[HSE06@PBE] InGaAlN3 (P3m1), +1.2% uniaxial strain along [0001]: calculated band gap = 1.46 eV
[GGA-PBEsol] PdRuFe2 (Pmmm), on the lattice of Fe2CoPd: net moment = 1.09 μB per atom
[GGA-PBEsol] InCd2 (I4/mmm): calculated band gap = 0.00 eV
[r²SCAN] RbCoW2O8 (C2/m): net moment = 0.33 μB per atom
[GGA-PBEsol] K2SnO3 (Pnma): longest distance from K to its first shell of neighbours = 3.037 Å
[GW (G0W0 from LDA)] B1 KI, -1.5% uniaxial strain along [110]: calculated band gap = 6.02 eV [measured: unstrained KI (Fm-3m): band gap 6.34 eV]
[rev-vdW-DF2] ordered Ge0.25Sn0.75O (Cm): energy of formation = -1.29 eV per atom
[GGA-PBE] Fe3LaSi2 (P6/mmm), -2.4% biaxial strain in the (0001) plane: net moment = 0.00 μB per atom
[SevenNet-0 (machine-learned potential)] CoMnAs4 (P2/m), -1% biaxial strain in the (001) plane: energy relative to the unstrained cell = 1.530 meV/atom, mean in-plane stress, positive in tension = -1.528 GPa
[Stillinger-Weber (force field)] ordered Cd0.6Zn0.4S0.6Se0.4 (Cm): volume = 23.8 Å³ per atom
[r²SCAN] CsSi3VO9 (P-6c2): net moment = 0.00 μB per atom
[r²SCAN] chalcopyrite CdSnAs2 (I-42d) (remark: doubtful: it includes the strain energy of another functional's geometry): energy of formation = -0.20 eV per atom [measured: formation enthalpy -60.7 kJ/mol]